DFT results

We ran MACE-MPA-0 (machine-learned potential) on Cd2Si2PAs3 in C2 and found that its B0 is 67 GPa.

When MgCuIn in I4mm is calculated with PBEsol, the B0 is 68 GPa.

We ran PBEsol on CdHgZnSe₃ in P3m1 and found that its B0 is 55 GPa.

We ran PET-OMAD-S (machine-learned potential) on Pb5CdS6 in C2/m and found that its B0 is 56 GPa.